When Sb at the Pb position (next to 13 Li and 1 Pb) in Li₇Pb₂ (Cmmm) (1 in 8) is calculated with r²SCAN, the cell parameter a is 11.83 Å, the b-axis lattice constant is 12.01 Å, the unit-cell parameter c is 4.666 Å, the mean dopant-site bond length (CN = 14) is 3.098 Å and the volumetric strain based on volume per atom is -0.484 %.
We ran GGA-PBEsol on Ga₂NAs (P4̄m2) and found that its cell parameter a is 3.589 Å, its unit-cell parameter c is 5.093 Å, its density is 5.780 g/cm^3, its average nearest-neighbor distance is 2.133 Å and its average distance d_avg from Ga to the 2 nearest atoms is 2.054 Å.
We ran GGA-PBEsol on MgHg3O4 (P3m1) and found that its cell parameter a is 3.454 Å, its unit-cell parameter c is 12.20 Å, its density is 9.094 g/cm^3, its average nearest-neighbor distance is 2.099 Å and its mean nearest-neighbour distance of O is 2.082 Å.
When Be₃PAs (Pmm2) is calculated with GGA-PBE, the cell parameter a is 3.608 Å, the b-axis lattice constant is 3.651 Å, the unit-cell parameter c is 5.290 Å, the density is 3.168 g/cm^3, the average nearest-neighbor distance is 2.225 Å and the average distance d_avg from As to the 6 nearest atoms is 2.280 Å.
When GeSi₃O₈ (Cmmm) is calculated with GGA-PBEsol, the cell parameter a is 5.990 Å, the b-axis lattice constant is 6.036 Å and the unit-cell parameter c is 5.467 Å.
We ran r²SCAN on Si5C (P-6m2) and found that its cell parameter a is 3.576 Å and its unit-cell parameter c is 18.07 Å.
We ran GGA-PBE on O at the N position (site 2 of 4) in Hf₆NbN₇ (R3̄m) (4.76% O) and found that its cell parameter a is 3.201 Å, its unit-cell parameter c is 54.71 Å, its mean dopant-site bond length (CN = 6) is 2.361 Å and its volumetric strain based on volume per atom is 0.163 %.
When N at the C position (site 6 of 8) in HfSi₇C₈ (Pm) (3.12% N) is calculated with GGA-PBEsol, the cell parameter a is 5.442 Å, the b-axis lattice constant is 3.127 Å, the unit-cell parameter c is 10.29 Å, the mean dopant-site bond length (CN = 4) is 1.938 Å and the volumetric strain based on volume per atom is -0.257 %.